Computed values

PBEsol on HSE06 geometries gives a beryllium atom occupying an aluminum lattice site neighboring a calcium atom occupying an aluminum lattice site in AlN (charge -1, spin 1/2, about C1 symmetry, nucleus: Al with 4 N at 1.86 to 1.90 Å, 1.9 Å from the atom with the most spin) a ²⁷Al CQ of -3.97 MHz and a spin-up minus spin-down electron count in the atom's Voronoi cell of 0.001 electrons.